1. SrAu₂Zn₂ (space group I4/mmm, No. 139): r2SCAN DOS at EF 0.40 per eV per atom
2. Zr₃TiC₂Sb₂ (space group P3m1, No. 156): r2SCAN atomic volume 17.2 Å³ per atom
3. C₁₀H₁₆N₁₀OS₂ (space group P1̄, No. 2): r2SCAN+rVV10 occupation n_2p per N atom 3.6, occupied N 2p band centre relative to the VBM -5.66 eV, occupation n_3p per S atom 4.4, occupied S 3p band centre relative to the VBM -1.77 eV
4. Li₂MnSiO₄(CO₃) (space group P2₁/m, No. 11): r2SCAN+U calculated electronic band gap 2.34 eV
5. V₂Te₂O₉ (space group Fdd2, No. 43): r2SCAN convex hull distance ΔE_hull 0.0 meV atom⁻¹, cohesive energy Ec 4.86 eV/atom, ρ_calc 4.80 g/cm^3, formation energy with SOC -1.815 eV/atom
6. Ca₃Ga₃Sn₂O₁₂ (space group Ia3̄d, No. 230): r2SCAN Ga–O nearest-neighbor distance 1.85 Å, Sn–O nearest-neighbor distance 2.06 Å, Ca–O nearest-neighbor distance 2.42 Å
7. K₂TlAsCl₆ (space group R3, No. 146): r2SCAN band gap Eg neglecting spin-orbit coupling (r2SCAN) 2.41 eV
8. MgTiTeO₆ (space group P3̄1c, No. 163): r2SCAN DOS effective mass md* of the conduction band 1.4 m0, NC (300 K) 4e+19 cm^-3, energy separation to the next conduction band 0.03 eV, effective mass of holes 5.0 m0, m*_DOS,h 20 m0, Nv at 300 K 2.2e+21 cm^-3